Relaxed structures from a DFT study of Ir at the Σ9 (114)[1-10] symmetric tilt grain boundary in bcc Mo

They can include metastable forms and reference structures, such as a clean host or a free molecule. Learned potentials proposed many of the starting structures, and made any amorphous part.

A periodic cell (1 Ir and 143 Mo atoms), relaxed in r2SCAN with the first 20 atoms held:
144
Lattice="8.9117 0 0 0 9.4523 0 0 0 27.2938" pbc="T T T"
Mo 1.114 3.699 0.082
Mo 5.57 3.699 0.082
Mo 3.342 8.425 0.082
Mo 7.798 8.425 0.082
Mo 1.114 1.07 0.304
Mo 5.57 1.07 0.304
Mo 3.342 5.796 0.304
Mo 7.798 5.796 0.304
Mo 3.342 3.192 1.466
Mo 7.798 3.192 1.466
Mo 1.114 7.918 1.466
Mo 5.57 7.918 1.466
Mo 3.342 0.528 25.355
Mo 7.798 0.528 25.355
Mo 1.114 5.255 25.355
Mo 5.57 5.255 25.355
Mo 3.342 3.078 26.033
Mo 7.798 3.078 26.033
Mo 1.114 7.804 26.033
Mo 5.57 7.804 26.033
Mo 3.341 0.625 2.09
Mo 7.798 0.624 2.091
Mo 1.114 5.351 2.091
Mo 5.57 5.351 2.09
Mo 1.115 2.661 2.865
Mo 5.571 2.66 2.864
Mo 3.342 7.387 2.864
Mo 7.8 7.387 2.864
Mo 1.115 0.06 3.562
Mo 5.571 0.06 3.561
Mo 3.343 4.786 3.559
Mo 7.798 4.786 3.559
Mo 3.343 2.129 4.353
Mo 7.798 2.129 4.353
Mo 1.115 6.856 4.355
Mo 5.571 6.856 4.352
Mo 1.115 4.253 5.053
Mo 5.571 4.253 5.053
Mo 3.343 8.98 5.054
Mo 7.799 8.98 5.055
Mo 1.115 1.621 5.82
Mo 5.571 1.621 5.82
Mo 3.343 6.35 5.819
Mo 7.798 6.35 5.819
Mo 3.342 3.733 6.53
Mo 7.799 3.733 6.529
Mo 1.114 8.46 6.536
Mo 5.57 8.457 6.536
Mo 3.342 1.086 7.327
Mo 7.798 1.086 7.327
Mo 1.114 5.815 7.329
Mo 5.57 5.816 7.321
Mo 1.114 3.198 8.034
Mo 5.57 3.2 8.029
Mo 3.343 7.928 8.033
Mo 7.796 7.927 8.033
Mo 1.113 0.565 8.792
Mo 5.569 0.571 8.794
Mo 3.343 5.302 8.786
Mo 7.795 5.303 8.786
Mo 3.341 2.692 9.5
Mo 7.798 2.692 9.5
Mo 1.114 7.423 9.505
Mo 5.57 7.419 9.514
Mo 3.342 0.034 10.304
Mo 7.798 0.034 10.304
Mo 1.114 4.764 10.281
Mo 5.569 4.761 10.28
Mo 1.114 2.158 11.01
Mo 5.571 2.163 10.999
Mo 3.335 6.891 11.006
Mo 7.805 6.89 11.006
Mo 3.346 4.187 11.683
Mo 7.794 4.188 11.682
Mo 5.57 8.905 11.732
Mo 1.114 8.93 11.768
Mo 3.353 1.646 12.395
Mo 7.789 1.646 12.395
Mo 5.57 6.334 12.395
Mo 1.115 6.356 12.378
Ir 1.109 3.739 13.598
Mo 5.572 1.009 13.734
Mo 1.117 1.053 13.749
Mo 3.319 5.69 13.741
Mo 7.823 5.691 13.741
Mo 3.287 8.356 13.84
Mo 7.846 8.357 13.84
Mo 5.567 3.637 13.903
Mo 3.352 1.564 15.113
Mo 7.788 1.565 15.112
Mo 1.114 6.238 15.132
Mo 5.569 6.272 15.088
Mo 1.113 8.844 15.707
Mo 5.569 8.835 15.736
Mo 3.339 4.113 15.787
Mo 7.798 4.114 15.787
Mo 1.113 2.097 16.486
Mo 5.569 2.073 16.502
Mo 3.333 6.801 16.498
Mo 7.804 6.801 16.498
Mo 1.113 4.681 17.237
Mo 5.569 4.672 17.199
Mo 3.339 9.399 17.187
Mo 7.798 9.4 17.187
Mo 3.343 2.608 18.001
Mo 7.796 2.608 18.001
Mo 1.114 7.337 17.992
Mo 5.569 7.333 17.984
Mo 1.113 0.48 18.692
Mo 5.569 0.479 18.696
Mo 3.343 5.213 18.71
Mo 7.795 5.213 18.71
Mo 1.113 3.103 19.464
Mo 5.57 3.106 19.46
Mo 3.341 7.834 19.461
Mo 7.798 7.834 19.46
Mo 3.342 0.992 20.169
Mo 7.797 0.992 20.169
Mo 1.114 5.723 20.176
Mo 5.57 5.721 20.171
Mo 3.342 3.638 20.973
Mo 7.798 3.639 20.974
Mo 1.114 8.363 20.966
Mo 5.57 8.364 20.966
Mo 1.114 1.522 21.674
Mo 5.57 1.523 21.675
Mo 3.343 6.252 21.678
Mo 7.796 6.252 21.678
Mo 1.114 4.147 22.43
Mo 5.569 4.146 22.429
Mo 3.342 8.874 22.428
Mo 7.798 8.874 22.428
Mo 3.341 2.024 23.146
Mo 7.798 2.024 23.146
Mo 1.114 6.752 23.146
Mo 5.57 6.752 23.146
Mo 3.343 4.684 23.939
Mo 7.798 4.684 23.939
Mo 1.115 9.411 23.936
Mo 5.57 9.41 23.936
Mo 1.115 2.559 24.647
Mo 5.571 2.558 24.648
Mo 3.342 7.286 24.648
Mo 7.799 7.286 24.648

A slab (1 Ir and 143 Mo atoms), relaxed in r2SCAN with the first 20 atoms held:
144
Lattice="8.9117 0 0 0 9.4523 0 0 0 38.85" pbc="T T F"
Mo 3.34 0.533 18.124
Mo 7.796 0.533 18.124
Mo 1.112 5.259 18.124
Mo 5.568 5.259 18.124
Mo 3.34 3.082 18.81
Mo 7.796 3.082 18.81
Mo 1.112 7.808 18.81
Mo 5.568 7.808 18.81
Mo 1.112 3.729 20.151
Mo 5.568 3.729 20.151
Mo 3.34 8.455 20.151
Mo 7.796 8.455 20.151
Mo 1.112 1.107 20.379
Mo 5.568 1.107 20.379
Mo 3.34 5.833 20.379
Mo 7.796 5.833 20.379
Mo 3.34 3.213 21.536
Mo 7.796 3.213 21.536
Mo 1.112 7.939 21.536
Mo 5.568 7.939 21.536
Mo 1.112 1.048 6.497
Mo 5.567 1.048 6.497
Mo 3.34 5.774 6.497
Mo 7.795 5.774 6.497
Mo 1.11 3.507 7.136
Mo 5.566 3.507 7.136
Mo 3.338 8.233 7.136
Mo 7.794 8.233 7.136
Mo 3.338 1.494 7.759
Mo 7.794 1.494 7.759
Mo 1.11 6.22 7.759
Mo 5.566 6.22 7.759
Mo 3.339 4.134 8.454
Mo 7.795 4.134 8.454
Mo 1.111 8.861 8.454
Mo 5.567 8.861 8.454
Mo 1.111 2.073 9.287
Mo 5.567 2.073 9.287
Mo 3.339 6.8 9.287
Mo 7.795 6.8 9.287
Mo 1.11 4.681 10.005
Mo 5.566 4.681 10.005
Mo 3.338 9.407 10.005
Mo 7.794 9.407 10.005
Mo 3.339 2.568 10.75
Mo 7.795 2.568 10.749
Mo 1.111 7.294 10.75
Mo 5.567 7.294 10.75
Mo 1.111 0.454 11.473
Mo 5.567 0.454 11.473
Mo 3.339 5.18 11.473
Mo 7.795 5.18 11.473
Mo 1.111 3.087 12.248
Mo 5.567 3.087 12.248
Mo 3.339 7.814 12.248
Mo 7.795 7.814 12.248
Mo 3.339 0.989 12.961
Mo 7.795 0.989 12.961
Mo 1.111 5.715 12.961
Mo 5.567 5.715 12.961
Mo 3.339 3.627 13.724
Mo 7.795 3.627 13.724
Mo 1.111 8.353 13.724
Mo 5.567 8.353 13.724
Mo 1.112 1.515 14.447
Mo 5.567 1.515 14.447
Mo 3.34 6.241 14.447
Mo 7.795 6.242 14.448
Mo 1.112 4.14 15.204
Mo 5.568 4.14 15.204
Mo 3.34 8.866 15.204
Mo 7.796 8.866 15.204
Mo 3.341 2.018 15.926
Mo 7.796 2.018 15.926
Mo 1.113 6.745 15.926
Mo 5.569 6.745 15.926
Mo 3.341 4.675 16.702
Mo 7.797 4.676 16.703
Mo 1.113 9.402 16.703
Mo 5.569 9.401 16.703
Mo 1.113 2.556 17.424
Mo 5.569 2.556 17.424
Mo 3.341 7.282 17.424
Mo 7.797 7.282 17.425
Mo 3.34 0.648 22.166
Mo 7.796 0.648 22.164
Mo 1.113 5.372 22.169
Mo 5.567 5.372 22.169
Mo 1.113 2.684 22.932
Mo 5.569 2.684 22.932
Mo 3.341 7.411 22.93
Mo 7.797 7.409 22.931
Mo 1.113 0.083 23.63
Mo 5.568 0.083 23.629
Mo 3.34 4.81 23.631
Mo 7.796 4.809 23.63
Mo 3.339 2.154 24.425
Mo 7.795 2.152 24.424
Mo 1.112 6.879 24.421
Mo 5.566 6.879 24.421
Mo 1.108 4.274 25.135
Mo 5.57 4.274 25.135
Mo 3.339 9.005 25.131
Mo 7.795 9.006 25.13
Mo 1.111 1.648 25.885
Mo 5.566 1.647 25.886
Mo 3.338 6.367 25.88
Mo 7.794 6.375 25.883
Mo 3.338 3.751 26.601
Mo 7.794 3.755 26.595
Mo 1.112 8.483 26.597
Mo 5.565 8.483 26.597
Mo 3.338 1.112 27.398
Mo 7.794 1.115 27.392
Mo 1.11 5.838 27.383
Mo 5.567 5.838 27.383
Mo 1.119 3.223 28.114
Mo 5.556 3.223 28.113
Mo 3.337 7.951 28.096
Mo 7.794 7.957 28.102
Mo 3.337 5.333 28.85
Mo 7.793 5.338 28.839
Mo 1.104 0.619 28.855
Mo 5.57 0.618 28.855
Mo 3.338 2.74 29.581
Mo 7.794 2.729 29.558
Mo 1.101 7.46 29.562
Mo 5.575 7.46 29.561
Mo 7.793 0.062 30.409
Mo 1.112 4.806 30.396
Mo 5.563 4.805 30.394
Mo 3.337 9.433 30.354
Mo 1.037 2.17 31.117
Mo 5.639 2.17 31.117
Mo 3.338 6.879 31.075
Mo 7.794 6.903 31.086
Mo 7.792 4.223 31.714
Mo 3.337 4.307 31.746
Mo 1.159 8.93 31.706
Mo 5.515 8.928 31.706
Ir 3.337 1.776 32.17
Mo 1.111 6.405 32.342
Mo 5.561 6.408 32.342
Mo 7.792 1.765 32.37

A slab (1 Ir and 144 Mo atoms), relaxed in r2SCAN with the first 20 atoms held:
145
Lattice="8.9117 0 0 0 9.4523 0 0 0 38.85" pbc="T T F"
Mo 3.34 0.533 18.124
Mo 7.796 0.533 18.124
Mo 1.112 5.259 18.124
Mo 5.568 5.259 18.124
Mo 3.34 3.082 18.81
Mo 7.796 3.082 18.81
Mo 1.112 7.808 18.81
Mo 5.568 7.808 18.81
Mo 1.112 3.729 20.151
Mo 5.568 3.729 20.151
Mo 3.34 8.455 20.151
Mo 7.796 8.455 20.151
Mo 1.112 1.107 20.379
Mo 5.568 1.107 20.379
Mo 3.34 5.833 20.379
Mo 7.796 5.833 20.379
Mo 3.34 3.213 21.536
Mo 7.796 3.213 21.536
Mo 1.112 7.939 21.536
Mo 5.568 7.939 21.536
Ir 3.339 3.156 5.912
Mo 1.127 1.149 6.471
Mo 5.545 1.149 6.471
Mo 3.338 5.723 6.468
Mo 7.793 5.675 6.513
Mo 1.068 3.575 7.07
Mo 5.609 3.574 7.069
Mo 3.338 8.278 7.132
Mo 7.793 8.271 7.13
Mo 7.794 1.52 7.737
Mo 3.337 1.416 7.786
Mo 1.118 6.227 7.764
Mo 5.556 6.226 7.763
Mo 1.095 8.86 8.446
Mo 5.582 8.861 8.447
Mo 3.338 4.158 8.48
Mo 7.794 4.163 8.497
Mo 1.106 2.077 9.289
Mo 5.571 2.077 9.289
Mo 3.338 6.8 9.254
Mo 7.793 6.816 9.275
Mo 1.103 4.685 9.993
Mo 5.573 4.684 9.993
Mo 3.338 9.404 10.027
Mo 7.793 9.415 9.998
Mo 3.338 2.568 10.746
Mo 7.794 2.569 10.749
Mo 1.105 7.303 10.743
Mo 5.572 7.303 10.743
Mo 1.107 0.456 11.466
Mo 5.569 0.457 11.467
Mo 3.339 5.189 11.476
Mo 7.795 5.193 11.496
Mo 3.339 7.819 12.237
Mo 7.794 7.82 12.242
Mo 1.112 3.093 12.251
Mo 5.566 3.094 12.251
Mo 3.338 0.999 12.967
Mo 7.794 0.997 12.959
Mo 1.11 5.718 12.955
Mo 5.567 5.718 12.956
Mo 3.339 3.63 13.727
Mo 7.795 3.629 13.726
Mo 1.112 8.357 13.724
Mo 5.567 8.357 13.724
Mo 1.111 1.518 14.443
Mo 5.567 1.518 14.443
Mo 3.339 6.247 14.452
Mo 7.795 6.247 14.456
Mo 1.112 4.144 15.206
Mo 5.568 4.144 15.206
Mo 3.34 8.869 15.201
Mo 7.796 8.868 15.203
Mo 3.341 2.021 15.929
Mo 7.796 2.021 15.927
Mo 1.114 6.748 15.923
Mo 5.567 6.748 15.923
Mo 3.341 4.678 16.701
Mo 7.797 4.679 16.702
Mo 1.113 9.403 16.704
Mo 5.569 9.403 16.705
Mo 1.113 2.558 17.422
Mo 5.569 2.558 17.422
Mo 3.341 7.283 17.428
Mo 7.797 7.284 17.429
Mo 3.34 0.647 22.167
Mo 7.796 0.647 22.167
Mo 1.112 5.374 22.167
Mo 5.568 5.374 22.167
Mo 1.113 2.684 22.931
Mo 5.569 2.684 22.931
Mo 3.341 7.41 22.932
Mo 7.797 7.41 22.932
Mo 1.113 0.084 23.63
Mo 5.569 0.084 23.63
Mo 3.341 4.81 23.63
Mo 7.796 4.81 23.63
Mo 3.339 2.155 24.424
Mo 7.795 2.155 24.424
Mo 1.111 6.881 24.424
Mo 5.567 6.881 24.424
Mo 1.112 4.278 25.135
Mo 5.567 4.278 25.135
Mo 3.34 9.004 25.135
Mo 7.795 9.004 25.135
Mo 1.111 1.647 25.885
Mo 5.567 1.647 25.885
Mo 3.339 6.373 25.885
Mo 7.795 6.373 25.885
Mo 3.339 3.756 26.596
Mo 7.795 3.756 26.596
Mo 1.111 8.482 26.596
Mo 5.567 8.482 26.596
Mo 3.339 1.114 27.388
Mo 7.795 1.114 27.388
Mo 1.111 5.84 27.388
Mo 5.567 5.84 27.388
Mo 1.111 3.23 28.105
Mo 5.566 3.23 28.105
Mo 3.338 7.956 28.105
Mo 7.794 7.956 28.105
Mo 1.11 0.617 28.848
Mo 5.566 0.617 28.848
Mo 3.338 5.343 28.848
Mo 7.794 5.343 28.848
Mo 3.339 2.736 29.562
Mo 7.795 2.736 29.562
Mo 1.111 7.462 29.562
Mo 5.567 7.462 29.562
Mo 3.339 0.07 30.402
Mo 7.795 0.07 30.402
Mo 1.111 4.796 30.402
Mo 5.567 4.796 30.402
Mo 1.111 2.155 31.094
Mo 5.566 2.155 31.094
Mo 3.338 6.881 31.094
Mo 7.794 6.881 31.094
Mo 3.337 4.173 31.713
Mo 7.793 4.173 31.713
Mo 1.109 8.899 31.713
Mo 5.565 8.899 31.713
Mo 3.338 1.714 32.356
Mo 7.794 1.714 32.356
Mo 1.111 6.44 32.356
Mo 5.566 6.44 32.356

A slab (1 Ir and 143 Mo atoms), relaxed in r2SCAN with the first 20 atoms held:
144
Lattice="8.9117 0 0 0 9.4523 0 0 0 38.85" pbc="T T F"
Mo 3.34 0.533 18.124
Mo 7.796 0.533 18.124
Mo 1.112 5.259 18.124
Mo 5.568 5.259 18.124
Mo 3.34 3.082 18.81
Mo 7.796 3.082 18.81
Mo 1.112 7.808 18.81
Mo 5.568 7.808 18.81
Mo 1.112 3.729 20.151
Mo 5.568 3.729 20.151
Mo 3.34 8.455 20.151
Mo 7.796 8.455 20.151
Mo 1.112 1.107 20.379
Mo 5.568 1.107 20.379
Mo 3.34 5.833 20.379
Mo 7.796 5.833 20.379
Mo 3.34 3.213 21.536
Mo 7.796 3.213 21.536
Mo 1.112 7.939 21.536
Mo 5.568 7.939 21.536
Mo 1.111 1.051 6.496
Mo 5.567 1.051 6.496
Mo 3.34 5.777 6.496
Mo 7.795 5.777 6.496
Mo 1.11 3.509 7.136
Mo 5.566 3.509 7.136
Mo 3.338 8.235 7.136
Mo 7.794 8.235 7.136
Mo 3.338 1.496 7.759
Mo 7.794 1.496 7.759
Mo 1.11 6.222 7.759
Mo 5.566 6.222 7.759
Mo 3.339 4.137 8.453
Mo 7.795 4.137 8.453
Mo 1.111 8.863 8.453
Mo 5.567 8.863 8.453
Mo 1.111 2.075 9.287
Mo 5.567 2.075 9.287
Mo 3.339 6.802 9.287
Mo 7.795 6.802 9.287
Mo 1.11 4.683 10.005
Mo 5.566 4.683 10.005
Mo 3.338 9.409 10.005
Mo 7.794 9.409 10.005
Mo 3.339 2.57 10.749
Mo 7.795 2.57 10.749
Mo 1.111 7.296 10.749
Mo 5.567 7.296 10.749
Mo 1.111 0.455 11.473
Mo 5.567 0.455 11.473
Mo 3.339 5.181 11.473
Mo 7.795 5.181 11.473
Mo 1.111 3.089 12.247
Mo 5.567 3.089 12.247
Mo 3.339 7.815 12.247
Mo 7.795 7.815 12.247
Mo 3.339 0.99 12.961
Mo 7.795 0.99 12.961
Mo 1.111 5.716 12.961
Mo 5.567 5.716 12.961
Mo 3.339 3.628 13.724
Mo 7.795 3.628 13.723
Mo 1.111 8.354 13.724
Mo 5.567 8.354 13.724
Mo 1.111 1.516 14.447
Mo 5.568 1.516 14.447
Mo 3.34 6.243 14.447
Mo 7.795 6.243 14.447
Mo 1.112 4.141 15.204
Mo 5.568 4.141 15.204
Mo 3.34 8.867 15.204
Mo 7.796 8.867 15.204
Mo 3.341 2.019 15.926
Mo 7.796 2.019 15.926
Mo 1.113 6.745 15.926
Mo 5.569 6.745 15.926
Mo 3.341 4.676 16.702
Mo 7.797 4.676 16.703
Mo 1.113 9.402 16.703
Mo 5.569 9.402 16.703
Mo 1.113 2.556 17.424
Mo 5.569 2.556 17.424
Mo 3.341 7.282 17.424
Mo 7.797 7.282 17.424
Mo 3.34 0.645 22.169
Mo 7.796 0.647 22.167
Mo 1.112 5.372 22.166
Mo 5.568 5.372 22.166
Mo 1.114 2.682 22.931
Mo 5.568 2.682 22.931
Mo 3.341 7.407 22.93
Mo 7.797 7.407 22.933
Mo 1.113 0.08 23.627
Mo 5.568 0.08 23.628
Mo 3.341 4.808 23.63
Mo 7.796 4.809 23.628
Mo 3.339 2.152 24.421
Mo 7.795 2.151 24.421
Mo 1.112 6.879 24.423
Mo 5.566 6.879 24.423
Mo 1.111 4.276 25.131
Mo 5.567 4.276 25.131
Mo 3.338 9.003 25.139
Mo 7.795 9.001 25.133
Mo 1.11 1.647 25.887
Mo 5.566 1.647 25.886
Mo 3.338 6.374 25.881
Mo 7.794 6.366 25.891
Mo 3.338 3.756 26.598
Mo 7.794 3.756 26.592
Mo 1.111 8.479 26.597
Mo 5.565 8.479 26.597
Mo 3.338 1.11 27.39
Mo 7.794 1.102 27.373
Mo 1.111 5.837 27.389
Mo 5.566 5.837 27.389
Mo 1.104 3.222 28.104
Mo 5.572 3.222 28.104
Mo 3.338 7.954 28.113
Mo 7.794 7.957 28.116
Mo 7.792 5.324 28.849
Mo 3.337 5.351 28.831
Mo 1.115 0.616 28.853
Mo 5.559 0.616 28.852
Mo 7.794 2.7 29.523
Mo 3.337 2.734 29.561
Mo 1.116 7.466 29.574
Mo 5.559 7.466 29.574
Mo 3.338 0.082 30.417
Mo 7.794 0.079 30.397
Mo 1.132 4.822 30.386
Mo 5.542 4.822 30.386
Mo 1.08 2.17 31.094
Mo 5.595 2.171 31.094
Mo 3.337 6.886 31.124
Mo 7.793 6.907 31.074
Mo 3.337 4.183 31.675
Ir 7.793 4.204 31.654
Mo 1.08 8.893 31.714
Mo 5.592 8.893 31.713
Mo 3.337 1.716 32.341
Mo 1.028 6.358 32.339
Mo 5.643 6.359 32.34
Mo 7.792 1.712 32.362

A slab (1 Ir and 143 Mo atoms), relaxed in r2SCAN with the first 20 atoms held:
144
Lattice="8.9117 0 0 0 9.4523 0 0 0 38.85" pbc="T T F"
Mo 3.34 0.533 18.124
Mo 7.796 0.533 18.124
Mo 1.112 5.259 18.124
Mo 5.568 5.259 18.124
Mo 3.34 3.082 18.81
Mo 7.796 3.082 18.81
Mo 1.112 7.808 18.81
Mo 5.568 7.808 18.81
Mo 1.112 3.729 20.151
Mo 5.568 3.729 20.151
Mo 3.34 8.455 20.151
Mo 7.796 8.455 20.151
Mo 1.112 1.107 20.379
Mo 5.568 1.107 20.379
Mo 3.34 5.833 20.379
Mo 7.796 5.833 20.379
Mo 3.34 3.213 21.536
Mo 7.796 3.213 21.536
Mo 1.112 7.939 21.536
Mo 5.568 7.939 21.536
Mo 5.566 1.111 6.48
Mo 7.795 5.747 6.511
Mo 3.338 5.751 6.511
Ir 1.111 1.125 6.682
Mo 5.567 3.569 7.135
Mo 1.112 3.658 7.103
Mo 3.29 8.274 7.144
Mo 7.845 8.275 7.144
Mo 3.413 1.521 7.735
Mo 7.722 1.52 7.735
Mo 1.112 6.228 7.777
Mo 5.567 6.251 7.767
Mo 5.567 8.864 8.444
Mo 3.337 4.154 8.461
Mo 7.798 4.155 8.46
Mo 1.112 8.783 8.499
Mo 1.112 2.088 9.266
Mo 5.568 2.076 9.29
Mo 3.349 6.807 9.286
Mo 7.787 6.808 9.285
Mo 1.111 4.68 10.003
Mo 5.567 4.685 10.014
Mo 3.343 9.418 9.997
Mo 7.79 9.418 9.996
Mo 3.329 2.57 10.74
Mo 7.805 2.57 10.739
Mo 1.111 7.299 10.758
Mo 5.568 7.304 10.752
Mo 1.111 0.46 11.462
Mo 5.568 0.463 11.468
Mo 3.34 5.187 11.478
Mo 7.795 5.187 11.478
Mo 1.111 3.089 12.243
Mo 5.568 3.093 12.249
Mo 3.338 7.822 12.246
Mo 7.797 7.821 12.246
Mo 3.339 0.996 12.959
Mo 7.796 0.997 12.96
Mo 1.112 5.716 12.966
Mo 5.567 5.724 12.963
Mo 3.343 3.629 13.724
Mo 7.793 3.629 13.723
Mo 1.112 8.358 13.726
Mo 5.568 8.361 13.728
Mo 1.112 1.52 14.444
Mo 5.568 1.517 14.445
Mo 3.34 6.245 14.45
Mo 7.796 6.245 14.45
Mo 1.113 4.144 15.204
Mo 5.569 4.143 15.204
Mo 3.341 8.87 15.204
Mo 7.797 8.869 15.204
Mo 3.34 2.022 15.925
Mo 7.797 2.022 15.925
Mo 1.113 6.749 15.927
Mo 5.569 6.747 15.927
Mo 3.34 4.677 16.702
Mo 7.798 4.677 16.702
Mo 1.113 9.404 16.704
Mo 5.569 9.405 16.705
Mo 1.113 2.556 17.424
Mo 5.569 2.558 17.421
Mo 3.341 7.283 17.425
Mo 7.798 7.283 17.426
Mo 3.34 0.647 22.167
Mo 7.796 0.647 22.166
Mo 1.112 5.373 22.167
Mo 5.568 5.373 22.167
Mo 1.113 2.684 22.931
Mo 5.569 2.684 22.931
Mo 3.341 7.41 22.932
Mo 7.797 7.41 22.932
Mo 1.113 0.084 23.63
Mo 5.569 0.083 23.63
Mo 3.341 4.809 23.63
Mo 7.797 4.809 23.63
Mo 3.34 2.154 24.423
Mo 7.796 2.154 24.423
Mo 1.112 6.881 24.423
Mo 5.568 6.881 24.423
Mo 1.112 4.278 25.135
Mo 5.568 4.278 25.135
Mo 3.34 9.004 25.135
Mo 7.796 9.004 25.135
Mo 1.112 1.646 25.885
Mo 5.567 1.646 25.885
Mo 3.34 6.372 25.885
Mo 7.795 6.372 25.885
Mo 3.34 3.756 26.596
Mo 7.796 3.756 26.596
Mo 1.112 8.482 26.596
Mo 5.568 8.482 26.596
Mo 3.34 1.113 27.388
Mo 7.795 1.113 27.388
Mo 1.112 5.839 27.388
Mo 5.567 5.839 27.388
Mo 1.111 3.229 28.105
Mo 5.567 3.229 28.105
Mo 3.339 7.956 28.105
Mo 7.795 7.956 28.105
Mo 1.111 0.617 28.847
Mo 5.566 0.617 28.847
Mo 3.338 5.343 28.847
Mo 7.794 5.343 28.847
Mo 3.34 2.735 29.561
Mo 7.796 2.735 29.561
Mo 1.112 7.461 29.562
Mo 5.568 7.461 29.562
Mo 3.34 0.069 30.401
Mo 7.795 0.069 30.401
Mo 1.112 4.795 30.401
Mo 5.567 4.795 30.401
Mo 1.111 2.155 31.093
Mo 5.567 2.155 31.093
Mo 3.339 6.881 31.093
Mo 7.795 6.881 31.093
Mo 3.338 4.172 31.713
Mo 7.794 4.172 31.713
Mo 1.111 8.898 31.713
Mo 5.566 8.898 31.713
Mo 3.34 1.714 32.356
Mo 7.796 1.714 32.356
Mo 1.112 6.44 32.356
Mo 5.567 6.44 32.356
